First-principles data

a-Si3N4 surface bearing 4.3 NH2 groups and 4.3 NH groups per nm², pivalic acid adsorbed, 1.16 nm² cell by r²SCAN+rVV10 (remark: one patch of a glass that a learned potential made; the slab has a lower form) → shortest adsorbate–surface H–N distance (H of the adsorbate, N of the surface) 1.59 Å, shortest adsorbate–surface O–H distance (O of the adsorbate, H of the surface) 1.98 Å, maximum fractional increase in the molecule's O-H bond length upon adsorption 8 %, net Bader charge on the adsorbed molecule -0.09 e